With DFT-r2SCAN, we obtain for YMo4Fe8 (space group I4/mmm) a density of 8.28 g/cm³, an energy above the convex hull of competing phases of 72 meV/atom, a cohesive energy of 4.85 eV/atom and a N(EF) of 0.61 per eV per atom. With DFT-r2SCAN, we obtain for Ba5CAs2 (space group I4/m) a density of 4.73 g/cm³, an energy above the convex hull of competing phases of 82 meV/atom, a cohesive energy of 3.73 eV/atom and a N(EF) of 0.56 per eV per atom. With DFT-r2SCAN, we obtain for Sc3Co3InGe2 (space group P-62m) a density of 6.33 g/cm³, an energy above the convex hull of competing phases of 84 meV/atom, a cohesive energy of 4.55 eV/atom and a N(EF) of 0.44 per eV per atom. Calculations on Sm2ScCoNiSi3 (space group Cmc2_1) with DFT-r2SCAN yield a density of 6.21 g/cm³ and a N(EF) of 0.554 per eV per atom. With DFT-r2SCAN, we obtain for Mg3Fe2CuGe3 (space group P4/nmm) a density of 5.33 g/cm³, a cohesive energy of 3.50 eV/atom and a N(EF) of 0.368 per eV per atom. With DFT-r2SCAN, we obtain for V5B4 (space group I4/mmm) a density of 5.68 g/cm³, a cohesive energy of 6.13 eV/atom and a N(EF) of 0.263 per eV per atom. With r²SCAN+U, we obtain for NiInO3 (space group R3) a density of 6.92 g/cm³ and an energy above the convex hull of competing phases of 78 meV/atom. With DFT-r2SCAN, we obtain for Cu10ZnAl7Ti2Se20 (space group I-4) a density of 4.88 g/cm³, an energy above the convex hull of competing phases of 41 meV/atom, a cohesive energy of 3.88 eV/atom and a N(EF) of 0.14 per eV per atom. Calculations on Eu2Y2Se5 (space group C2/c) with DFT-r2SCAN yield a density of 5.50 g/cm³, an energy above the convex hull of competing phases of 17 meV/atom, a cohesive energy of 5.06 eV/atom and a N(EF) of 0.16 per eV per atom. With r²SCAN+U, we obtain for CrVO3 (space group R-3) a density of 5.05 g/cm³ and an energy above the convex hull of competing phases of 1 meV/atom. With r²SCAN+rVV10, we obtain for Y2GeTe4 (space group R-3m) a density of 5.59 g/cm³, an energy above the convex hull of competing phases of 97 meV/atom and a cohesive energy of 4.38 eV/atom. Calculations on CsGe (space group P-43n) with DFT-r2SCAN yield a density of 4.19 g/cm³, an energy above the convex hull of competing phases of -164 meV/atom and a cohesive energy of 2.60 eV/atom. Experimentally, CsGe (P-43n) has a density of 4.28 g/cm³ (cubic). With r²SCAN+rVV10, we obtain for CaLaThB3N6 (space group P-1) a density of 6.00 g/cm³, an energy above the convex hull of competing phases of 28 meV/atom and a cohesive energy of 6.62 eV/atom. Calculations on ordered Mg0.125Zn0.875Se (space group F-43m) with DFT-r2SCAN yield a density of 4.99 g/cm³, an energy above the convex hull of competing phases of 9 meV/atom and a cohesive energy of 2.93 eV/atom. With DFT-r2SCAN, we obtain for Mo7B2 (space group Pmmn) a density of 9.64 g/cm³, an energy above the convex hull of competing phases of 9 meV/atom, a cohesive energy of 5.98 eV/atom and a N(EF) of 0.50 per eV per atom. Calculations on PtAu2ZrO5 (space group P-1) with DFT-r2SCAN yield a density of 10.64 g/cm³, an energy above the convex hull of competing phases of 138 meV/atom and a cohesive energy of 4.95 eV/atom. Calculations on CuSn2Bi3 (space group P-3m1) with r²SCAN+rVV10 yield a density of 8.12 g/cm³, an energy above the convex hull of competing phases of 178 meV/atom, a cohesive energy of 2.94 eV/atom and a N(EF) of 0.26 per eV per atom. Calculations on Tc2MnB (space group Cmcm) with DFT-r2SCAN yield a density of 9.18 g/cm³, an energy above the convex hull of competing phases of -11 meV/atom, a cohesive energy of 5.78 eV/atom and a N(EF) of 0.50 per eV per atom. Calculations on Cd2BeTe3 (space group P4_2/mnm) with r²SCAN+rVV10 yield a density of 5.43 g/cm³, an energy above the convex hull of competing phases of 73 meV/atom and a cohesive energy of 2.77 eV/atom. Calculations on Sr2ZnSiS5 (space group P2_1) with DFT-r2SCAN yield a density of 3.12 g/cm³ and a cohesive energy of 4.28 eV/atom. With DFT-r2SCAN, we obtain for CaAuGaO4 (space group P2_1/c) a density of 6.96 g/cm³, an energy above the convex hull of competing phases of 41 meV/atom and a cohesive energy of 4.62 eV/atom. Calculations on Pb2PoS (space group P6_3/mmc) with DFT-r2SCAN yield a density of 8.52 g/cm³, an energy above the convex hull of competing phases of 91 meV/atom and a cohesive energy of 3.11 eV/atom. With r²SCAN+U, we obtain for Au5VO4 (space group P-1) a density of 11.52 g/cm³ and an energy above the convex hull of competing phases of 47 meV/atom. Calculations on AlB (space group R-3m) with DFT-r2SCAN yield a density of 2.97 g/cm³, an energy above the convex hull of competing phases of 56 meV/atom, a cohesive energy of 4.88 eV/atom and a N(EF) of 0.18 per eV per atom.